RPBE on rescaled r²SCAN geometries run on RuAl (space group Pm-3m), free-standing 2.32 nm thick (110) film, 11 atomic layers, 300 K, current along [1-10] (remark: not checked against measurements; functionals differ widely on its moments) finished: ballistic electrical conductance per unit width with a rigid -0.2 eV shift of the Fermi level = 30.0 G₀/nm, ballistic electrical conductance per unit width with a rigid -0.1 eV shift of the Fermi level = 28.8 G₀/nm, ballistic electrical conductance per unit width with a rigid +0.1 eV shift of the Fermi level = 25.0 G₀/nm, ballistic electrical conductance per unit width with a rigid +0.2 eV shift of the Fermi level = 21.3 G₀/nm
DFT-r2SCAN run on moly disilicide (MoSi2) (space group I4/mmm, no. 139), substrate-free layer, 0.39 nm thick, parallel to the (001) plane, 3 atomic layers, both faces Si-terminated and cut 1.29 Å above the next Mo layer, 300 K, current along [010] (remark: not checked against measurements; the relaxation wasn't fully converged; magnetic here, unlike the bulk, perhaps spuriously; functionals differ widely on its moments) finished: ballistic electrical conductance per unit width with a rigid -0.2 eV shift of the Fermi level = 7.00 G₀/nm, ballistic electrical conductance per unit width with a rigid -0.1 eV shift of the Fermi level = 5.92 G₀/nm, ballistic electrical conductance per unit width with a rigid +0.1 eV shift of the Fermi level = 5.00 G₀/nm, ballistic electrical conductance per unit width with a rigid +0.2 eV shift of the Fermi level = 5.18 G₀/nm
RPBE on rescaled r²SCAN geometries run on tantalum(III) nitride (TaN) (space group P-6m2, no. 187), substrate-free layer, 1.01 nm thick, parallel to the (0001) plane, 7 atomic layers, both faces Ta-terminated, 300 K, current along [11-20] (remark: not checked against measurements; functionals differ widely on its moments) finished: ballistic electrical conductance per unit width with a rigid -0.2 eV shift of the Fermi level = 11.0 G₀/nm, ballistic electrical conductance per unit width with a rigid -0.1 eV shift of the Fermi level = 10.2 G₀/nm, ballistic electrical conductance per unit width with a rigid +0.1 eV shift of the Fermi level = 7.11 G₀/nm, ballistic electrical conductance per unit width with a rigid +0.2 eV shift of the Fermi level = 5.55 G₀/nm
RPBE on rescaled r²SCAN geometries run on elemental tantalum (Ta) (space group Im-3m, no. 229), substrate-free layer, 1.87 nm thick, parallel to the (110) plane, 8 atomic layers, 300 K, current along [1-1-1] (remark: not checked against measurements) finished: ballistic conductance divided by width (Gb/W) = 32.2 G₀/nm, area-specific ballistic conductance G_bal/A = 1.32 ×10¹⁵ S/m², specific ballistic conductance (G/A) divided by its bulk value = 0.783, conductivity relative to bulk at the same constant relaxation time = 0.613
PBEsol + non-self-consistent spin-orbit coupling on rescaled r²SCAN geometries run on elemental ruthenium (Ru) (space group P6_3/mmc, no. 194), substrate-free layer, 0.47 nm thick, parallel to the (10-10) plane, 4 atomic layers, both faces Ru-terminated and cut 0.78 Å above the next layer, 300 K, current along [1-210] (remark: not checked against measurements) finished: ballistic electrical conductance per unit width with a rigid -0.2 eV shift of the Fermi level = 9.16 G₀/nm, ballistic electrical conductance per unit width with a rigid -0.1 eV shift of the Fermi level = 8.60 G₀/nm, ballistic electrical conductance per unit width with a rigid +0.1 eV shift of the Fermi level = 8.53 G₀/nm, ballistic electrical conductance per unit width with a rigid +0.2 eV shift of the Fermi level = 7.37 G₀/nm
PBEsol on rescaled r²SCAN geometries run on nickel monosilicide (NiSi) (space group Pnma, no. 62), substrate-free layer, 0.84 nm thick, parallel to the (001) plane, 12 atomic layers, both faces Si-terminated and cut 0.59 Å above the next Ni layer, with 5.9 O atoms/nm² adsorbed in an ordered layer on the top face, 300 K, current along [100] (remark: not checked against measurements) finished: ballistic electrical conductance per unit width with a rigid -0.2 eV shift of the Fermi level = 4.06 G₀/nm, ballistic electrical conductance per unit width with a rigid -0.1 eV shift of the Fermi level = 4.39 G₀/nm, ballistic electrical conductance per unit width with a rigid +0.1 eV shift of the Fermi level = 5.05 G₀/nm, ballistic electrical conductance per unit width with a rigid +0.2 eV shift of the Fermi level = 5.52 G₀/nm
PBEsol on rescaled r²SCAN geometries run on molybdenum monophosphide (MoP) (space group P-6m2, no. 187), substrate-free layer, 1.12 nm thick, parallel to the (10-10) plane, 8 atomic layers, unlike faces with the top one P-terminated, with 9.7 F atoms/nm² adsorbed in an ordered layer on the top face, 300 K, current along [0001] (remark: not checked against measurements) finished: ballistic conductance divided by width (Gb/W) = 7.67 G₀/nm, area-specific ballistic conductance G_bal/A = 0.534 ×10¹⁵ S/m², specific ballistic conductance (G/A) divided by its bulk value = 0.704, conductivity relative to bulk at the same constant relaxation time = 0.413, ballistic conductance relative to the clean film along the same crystal direction = 0.870
RPBE on rescaled r²SCAN geometries run on tantalum monoarsenide (TaAs) (space group I4_1md, no. 109), substrate-free layer, 0.52 nm thick, parallel to the (100) plane, 3 atomic layers, 300 K, current along [001] (remark: not checked against measurements) finished: ballistic electrical conductance per unit width with a rigid -0.2 eV shift of the Fermi level = 1.51 G₀/nm, ballistic electrical conductance per unit width with a rigid -0.1 eV shift of the Fermi level = 1.40 G₀/nm, ballistic electrical conductance per unit width with a rigid +0.1 eV shift of the Fermi level = 1.51 G₀/nm, ballistic electrical conductance per unit width with a rigid +0.2 eV shift of the Fermi level = 1.46 G₀/nm
RPBE on rescaled r²SCAN geometries run on molybdenum (Mo) (space group Im-3m, no. 229), substrate-free layer, 0.73 nm thick, parallel to the (111) plane, 8 atomic layers, 300 K, current along [1-21] (remark: not checked against measurements) finished: ballistic conductance divided by width (Gb/W) = 7.20 G₀/nm, area-specific ballistic conductance G_bal/A = 0.761 ×10¹⁵ S/m², specific ballistic conductance (G/A) divided by its bulk value = 0.629, conductivity relative to bulk at the same constant relaxation time = 0.249
PBEsol on rescaled r²SCAN geometries run on Cu (space group Fm-3m), free-standing 3.1 nm thick (111) film, 15 atomic layers, with 9 N atoms/nm² adsorbed in an ordered layer on the top face, 300 K, current along [10-1] (remark: not checked against measurements) finished: ballistic conductance divided by width (Gb/W) = 33.2 G₀/nm, area-specific ballistic conductance G_bal/A = 0.833 ×10¹⁵ S/m², specific ballistic conductance (G/A) divided by its bulk value = 0.704, conductivity relative to bulk at the same constant relaxation time = 0.535, ballistic conductance relative to the clean film along the same crystal direction = 0.708
PBEsol + non-self-consistent spin-orbit coupling on rescaled r²SCAN geometries run on osmium (Os) (space group P6_3/mmc, no. 194), substrate-free layer, 1.73 nm thick, parallel to the (0001) plane, 8 atomic layers, 300 K, current along [1-100] (remark: not checked against measurements) finished: ballistic electrical conductance per unit width with a rigid -0.2 eV shift of the Fermi level = 26.3 G₀/nm, ballistic electrical conductance per unit width with a rigid -0.1 eV shift of the Fermi level = 28.2 G₀/nm, ballistic electrical conductance per unit width with a rigid +0.1 eV shift of the Fermi level = 29.2 G₀/nm, ballistic electrical conductance per unit width with a rigid +0.2 eV shift of the Fermi level = 29.5 G₀/nm
PBEsol on rescaled r²SCAN geometries run on wolfram (W) (space group Im-3m, no. 229), substrate-free layer, 2.24 nm thick, parallel to the (110) plane, 10 atomic layers, 300 K, current along [001] (remark: not checked against measurements) finished: ballistic electrical conductance per unit width with a rigid -0.2 eV shift of the Fermi level = 29.4 G₀/nm, ballistic electrical conductance per unit width with a rigid -0.1 eV shift of the Fermi level = 29.6 G₀/nm, ballistic electrical conductance per unit width with a rigid +0.1 eV shift of the Fermi level = 34.4 G₀/nm, ballistic electrical conductance per unit width with a rigid +0.2 eV shift of the Fermi level = 36.0 G₀/nm